Compound & Case & Functional & Remark & Work function of the bare surface [eV] \\
\hline
bare WC(0001), ending in W & ordered monolayer of the thiol C6H6S (R-SH → RS* + ½ H2, R = phenyl), grafting density 3.42 molecules/nm², 1 per simulation cell & optB88-vdW on rev-vdW-DF2 geometries & not checked against measurements; noisy by about 0.05 eV & 5.07 \\
clean Al(111) single-crystal surface & ordered monolayer of the phosphonic acid C2H7O3P (R-PO(OH)2 → RPO3H* + ½ H2, R = ethyl), grafting density 3.63 molecules/nm², 1 per simulation cell & BEEF-vdW on rev-vdW-DF2 geometries & not checked against measurements & 4.29 \\
clean Ir(111) single-crystal surface & ordered monolayer of the carboxylic acid C8H8O2 (R-COOH → RCOO* + ½ H2, R = benzyl), grafting density 3.93 molecules/nm², 2 per simulation cell & BEEF-vdW on rev-vdW-DF2 geometries & not checked against measurements & 5.71 \\
bare TiN(100) & ordered monolayer of the alkyne C12H5F17 (R-C≡CH → RCC* + ½ H2, R = 1H,1H,2H,2H-perfluorodecyl), 3.74 molecules per nm², 2 per cell & optB88-vdW on rev-vdW-DF2 geometries & not checked against measurements; noisy by about 0.05 eV & 3.19 \\
clean Ni(111) single-crystal surface & ordered monolayer of the sulfonic acid C12H26O3S (R-SO3H → RSO3* + ½ H2, R = dodecyl), grafting density 3.85 molecules/nm², 1 per simulation cell & optB88-vdW on rev-vdW-DF2 geometries & not checked against measurements; noisy by about 0.05 eV & 5.39 \\
clean (110) facet of NiAl & ordered monolayer of the alkyne C6H10 (R-C≡CH → RCC* + ½ H2, R = butyl), grafting density 3.46 molecules/nm², 2 per simulation cell & optB88-vdW on rev-vdW-DF2 geometries & not checked against measurements; noisy by about 0.05 eV & 4.89 \\
clean Mo(110) single-crystal surface & ordered monolayer of the carboxylic acid C8H8O2 (R-COOH → RCOO* + ½ H2, R = benzyl), grafting density 4.77 molecules/nm², 2 per simulation cell & r2SCAN+rVV10 on rev-vdW-DF2 geometries & not checked against measurements & 4.75 \\
clean Pt(111) single-crystal surface & ordered monolayer of the phosphonic acid C10H6F17O3P (R-PO(OH)2 → RPO3* + H2, R = 1H,1H,2H,2H-perfluorodecyl), grafting density 2.5 molecules/nm², 1 per simulation cell & optB88-vdW on rev-vdW-DF2 geometries & not checked against measurements; noisy by about 0.05 eV & 6.00 \\
clean (110) facet of RuO$_{2}$ & ordered monolayer of the sulfonic acid C12H26O3S (R-SO3H → RSO3* + H*, R = dodecyl, H* on a surface anion), grafting density 5.1 molecules/nm², 2 per simulation cell & r2SCAN+rVV10 on rev-vdW-DF2 geometries & not checked against measurements; r2SCAN+rVV10's magnetism here may be an artefact & 5.60 \\
clean (110) facet of RuAl & ordered monolayer of the carboxylic acid C12H24O3 (R-COOH → RCOO* + ½ H2, R = 11-hydroxyundecyl), grafting density 5.32 molecules/nm², 2 per simulation cell & optB88-vdW on rev-vdW-DF2 geometries & not checked against measurements; r2SCAN+rVV10's magnetism here may be an artefact; noisy by about 0.05 eV & 4.91 \\
bare θ-TaN(0001), ending in Ta & ordered monolayer of the thiol C18H38S (R-SH → RS* + ½ H2, R = octadecyl), 3.84 molecules per nm², 2 per cell & rev-vdW-DF2 & not checked against measurements & 5.26 \\
bare W(110) & ordered monolayer of the carboxylic acid C13H23F3O2 (R-COOH → RCOO* + ½ H2, R = 12,12,12-trifluorododecyl), 4.72 molecules per nm², 1 per cell & optB88-vdW on rev-vdW-DF2 geometries & not checked against measurements; noisy by about 0.05 eV & 5.07 \\
clean Ag(111) single-crystal surface & ordered monolayer of the thiol C11H25NS (R-SH → RS* + ½ H2, R = 11-aminoundecyl), grafting density 4.63 molecules/nm², 1 per simulation cell & optB88-vdW on rev-vdW-DF2 geometries & not checked against measurements; noisy by about 0.05 eV & 4.80 \\